r2SCAN meta-GGA gives the WTiO4 (100) surface (#119) (7.8 Å film) (remark: doubtful) a near-Fermi-level density of states (DOS, window half-width ≈ 0.2 eV) of 0.123 states/eV per atom.
DFT (PBE) gives the (110) surface of TiCoCuAl (P4mm) (6.0 Å film) a near-Fermi-level density of states (DOS, window half-width ≈ 0.2 eV) of 0.638 states/eV per atom.
DFT (PBEsol) predicts that the ZrWSi (010) surface (#46) (9.4 Å film) has a near-Fermi-level density of states (DOS, window half-width ≈ 0.2 eV) of 0.869 states/eV per atom.
PBE+D3(BJ) gives a nanosheet of InPN2 (#156) (2 layers) a near-Fermi-level density of states (DOS, window half-width ≈ 0.2 eV) of 0.206 states/eV per atom.
revPBE gives the FeCoO2 (110) surface (#123) (8.5 Å film) (remark: not the ground state) a near-Fermi-level density of states (DOS, window half-width ≈ 0.2 eV) of 0.499 states/eV per atom, a spin polarisation near the Fermi level of -94.56 % and a largest single-site spin moment (m_max) of 3.705 μB.
DFT (PBE) gives the W2Mo (10-10) surface (#164) (11.5 Å film) a near-Fermi-level density of states (DOS, window half-width ≈ 0.2 eV) of 0.660 states/eV per atom.
AM05 gives the Hf2TaNbC4 (010) surface (#12) (4.8 Å film) a near-Fermi-level density of states (DOS, window half-width ≈ 0.2 eV) of 0.552 states/eV per atom.
DFT (PBEsol) predicts that the Ta2Se (100) surface (#129) (6.7 Å film) has a near-Fermi-level density of states (DOS, window half-width ≈ 0.2 eV) of 0.875 states/eV per atom.